{"formula": "TiN(100) clean surface", "case": "reaction MoO2Cl* → MoO2* + Cl* (further dissociation; following MoO2Cl2 → MoO2Cl* + Cl*; the grafted Mo is bonded to one N and one Ti of the surface), 1.16 nm² cell", "xc": "r2SCAN+rVV10", "remark": "not checked against measurements; other bonds change too", "activation barrier [eV]": 1.22, "reverse barrier [eV]": 0.22}
{"formula": "GaAs(110) clean surface", "case": "reaction MoO2Cl2 → MoO2Cl* + Cl* (dissociative adsorption), 1.35 nm² cell", "xc": "RPBE//r2SCAN+rVV10", "remark": "not checked against measurements", "adsorption energy before reaction (negative if bound) [eV]": -0.11, "reaction energy (from the separated reactants to the product) [eV]": -0.37}
{"formula": "aqueous cleavage of the Si-N bond of Si(OH)3-NH2 (a cluster model of silicon nitride) by water (helped by NH4⁺)", "case": "3 further explicit waters, etchant at 1 mol/L, associative path", "xc": "PBE0-D3(BJ)/SMD//B3LYP-D4", "remark": "this method missed its lab check; the change with temperature is unreliable; ωB97M-V's Si-N barriers are far below those from measured etch rates", "log10 of the Eyring rate per bond in s⁻¹ (80 °C, 1 mol/L of etchant)": 6.4}
{"formula": "monoclinic hafnium(IV) oxide", "sg": "P21/c", "case": "Fe substitutional on Hf, charge -2, spin 2, about C1 symmetry, nucleus: O with 2 Hf at 1.96 to 2.05 Å and 1 Fe at 2.09 Å, 2.09 Å from the atom with the most spin", "xc": "DD-PBE0 on HSE06 geometries", "isotropic ¹⁷O hyperfine coupling a [MHz]": -10.9, "axial ¹⁷O hyperfine coupling b (A∥ = a + 2b) [MHz]": -1.86, "quadrupole coupling eQVzz/h of ¹⁷O [MHz]": 0.46, "net spin on the atom (in its Voronoi cell) [electrons]": 0.041}
{"formula": "interstitial oxygen in amorphous InGaZnO4", "case": "at a site where it rests at charge 0 as a peroxide ion, with O bonded to In at 2.12 Å, In at 2.16 Å, and O bonded to In at 2.11 Å", "xc": "r²SCAN", "remark": "a learned potential made the glass; not checked against measurements, and a related check on crystals missed; a single hole may be bound too weakly; one site in one model", "effective correlation energy U [eV]": 0.41}
{"formula": "rutile tin(IV) oxide", "case": "W substitutional on Sn, net spin 0 μB at charge +2 and 1 μB at charge +1", "xc": "r²SCAN", "remark": "such energies were too low in their lab check", "vertical photoionization energy (electron release from charge +1) [eV]": 1.26, "vertical emission energy if radiative (hole capture at charge +1) [eV]": 0.51}
{"formula": "tetragonal WSi2 (tungsten silicide)", "sg": "I4/mmm", "case": "freestanding 1.82 nm (110) film, 8 atomic layers, 300 K, current along [1-1-1]", "xc": "RPBE on rescaled r2SCAN geometries", "remark": "not checked against measurements", "ballistic conductance per width (Fermi level shifted by -0.2 eV) [G₀/nm]": 10.1, "ballistic conductance per width (Fermi level shifted by -0.1 eV) [G₀/nm]": 9.23, "ballistic conductance per width (Fermi level shifted by +0.1 eV) [G₀/nm]": 7.84, "ballistic conductance per width (Fermi level shifted by +0.2 eV) [G₀/nm]": 6.94}
{"formula": "gaseous AlH2(NEtMe)", "case": "name: (ethylmethylamido)dihydridoaluminium", "xc": "r2SCAN-D4//ωB97X-D3(BJ)", "remark": "this method's mean absolute error is over its lab check's limit", "vertical ionization energy [eV]": 8.25}
{"formula": "α-quartz germanium(IV) oxide", "sg": "P3121", "case": "missing O atom, charge +1, spin 1/2, about C1 symmetry, nucleus: O with 2 Ge at 1.74 to 1.76 Å, 1.76 Å from the atom with the most spin", "xc": "HSE", "remark": "this charge is never the stable one", "principal ¹⁷O hyperfine value (smallest in size) [MHz]": -68.0, "principal ¹⁷O hyperfine value (middle in size) [MHz]": -68.5, "principal ¹⁷O hyperfine value (largest in size) [MHz]": -104, "core-polarization part of the isotropic ¹⁷O hyperfine coupling [MHz]": 8.03}
{"formula": "clean (111) surface of copper", "case": "surface Cu atom (bonded to 9 Cu, and to O of the adsorbate; 0.1 Å above the adsorbate-free surface's top heavy atom) beside intact adsorbed MeCHO, coverage 1.14 per nm²", "xc": "r2SCAN+rVV10", "shortest bond length Cu-Cu [Å]": 2.54, "longest bond length Cu-Cu [Å]": 2.57, "bond length Cu-O (to the adsorbate) [Å]": 2.13}
{"formula": "gas-phase reaction BMe2(NEt2) → BMe2(NHEt) + C2H4", "xc": "PBE0-D3(BJ)", "remark": "not checked against measurements", "activation enthalpy at 298 K (one step) [kJ/mol]": 338.9, "activation entropy at 298 K and 1 bar (one step) [J/(mol K)]": 0}
{"formula": "amorphous In-Zn oxide (In:Zn = 1:2)", "case": "Zn atom (bonded to 4 O at 1.96 to 2.09 Å), defect-free, quenched sample 1", "xc": "HSE06 on r2SCAN geometries", "remark": "such values missed their lab check; a learned potential made the glass", "quadrupole coupling C_Q of ⁶⁷Zn [MHz]": 16.9}
{"formula": "gas-phase reaction SEt → S + Et", "xc": "PBE0-D3(BJ)", "remark": "not checked against measurements", "bond dissociation enthalpy at 298 K [kJ/mol]": 304.1, "reaction entropy at 298 K and 1 bar [J/(mol K)]": 140}
{"formula": "elementary step Al(N(CH3)2)3Cl* → Al(N(CH3)2)3* + Cl* over the Al–Sc-terminated (111) surface of Al3Sc", "xc": "optB88-vdW//rev-vdW-DF2", "remark": "the same calculation in rev-vdW-DF2 missed its lab check", "activation barrier from the adsorbed reactant [eV]": 0.72}
{"formula": "aqueous oxidation of the Si-Si bond of SiH2(OH)-SiH2CH3 (a cluster model of carbon-doped silicon) by H2O2", "case": "3 further explicit waters, etchant at 1 mol/L, multistep oxidation", "xc": "ωB97M-V/C-PCM//B3LYP-D4", "remark": "this method missed its lab check; the change with temperature is unreliable", "log10 of the Eyring rate per bond in s⁻¹ (80 °C, 1 mol/L of etchant)": -5.6}
{"formula": "F on O's site in amorphous In-Ga-Zn oxide (In:Ga:Zn = 1:2:1)", "case": "at an O site originally bonded to Zn at 1.99 Å, In at 2.16 Å, Ga at 2.18 Å, In at 2.23 Å, Fermi level at the conduction band minimum, against ½F2 and ½O2", "xc": "DD-PBE0", "remark": "a learned potential made the glass; not checked against measurements; one site in one model; includes a lasting rearrangement of the glass", "formation energy (charge -1) [eV]": -0.53}
{"formula": "initially bare Mo(100), after adsorbing 10.1 Cl per nm²", "case": "reaction HCl(g) → Cl(surface) + 1/2 H2(g), 0.79 nm² cell", "xc": "rev-vdW-DF2//r2SCAN+rVV10", "remark": "r2SCAN+rVV10 missed its lab check; r2SCAN+rVV10's magnetism here may be an artefact", "mean reaction energy (from zero up to this coverage) [eV]": -1.97}
{"formula": "trivalent carbon defect bonded to three silicon atoms near the interface of SiO2 on the polar faces of 4H-SiC", "case": "0.8 Å into the 4H-SiC from interface 2, the C face, (000-1), of 4H-SiC against SiO2, total charge +1, reaction: among the atoms of C-H + H on an anion, a step that breaks C-H and C-H and forms H-H", "xc": "HISS + transition-state theory with a kT/h prefactor", "remark": "one path at one site in one model; a more direct path may be much lower; a higher saddle may be missing; the same calculation in HSE06 missed its lab check", "log10 of the zero-point-corrected forward rate per second (at 125 °C)": -25.1, "log10 of the zero-point-corrected forward rate per second (at 400 °C)": -9.3, "log10 of the zero-point-corrected reverse rate per second (at 125 °C)": 0.6, "log10 of the zero-point-corrected reverse rate per second (at 400 °C)": 5.9}
{"formula": "Ti(C2H5)F3 adsorbed on Al-terminated Al3Ti(110)", "xc": "rev-vdW-DF2", "remark": "this method missed its lab check", "formation energy (against Ti(s), CH4(g), HF(g) and H2(g)) [eV]": -5.10}
{"formula": "gas-phase dissociative ionization e⁻ + As(tBu)Cl2 → As(tBu)Cl + Cl⁺ + 2 e⁻", "xc": "r2SCAN-D4//ωB97X-D3(BJ)", "remark": "not checked against measurements", "thermochemical threshold energy at 0 K [eV]": 16.37}
{"formula": "the reaction RhH(PF3)2* → Rh(PF3)2* + H* on Rh(111)", "xc": "harmonic transition-state theory on r2SCAN+rVV10//rev-vdW-DF2", "remark": "the same calculation in rev-vdW-DF2 missed its lab check on barriers; the slab's lower magnetic state isn't used", "log10 of the backward rate constant in s⁻¹ (300 °C, per site at unit coverages)": 12.5}
{"formula": "the gas-phase dissociation AuCl3 → AuCl2 + Cl", "xc": "PBE0-D3(BJ)//ωB97X-D3(BJ)", "remark": "not checked against measurements", "bond dissociation energy at 0 K [eV]": 1.26}
{"formula": "Al2O3 on cation-terminated In0.5Ga0.5As(001)", "case": "model's 20 In atoms bonded to four As in the In0.5Ga0.5As in a stack", "xc": "PBEsol on HSE06 geometries", "remark": "atoms' shifts narrowly missed their lab check; one small model of the interface; the alloy is an ordered stand-in", "mean initial-state In 3d binding-energy shift (relative to the mean line inside the In0.5Ga0.5As) [eV]": 0.00, "lowest initial-state In 3d binding-energy shift (relative to the mean line inside the In0.5Ga0.5As) [eV]": -0.11, "highest initial-state In 3d binding-energy shift (relative to the mean line inside the In0.5Ga0.5As) [eV]": 0.06}
{"formula": "interstitial H near the interface of amorphous Al2O3 on amorphous SiO2", "case": "2.5 Å into the amorphous Al2O3 from interface 2, bonded to 1 O at charge +1, bonded to 2 Al at charge -1", "xc": "HSE", "remark": "one site in one model; its depth differs with its charge; this method missed its lab check", "effective correlation energy U (charge 0) [eV]": -3.10}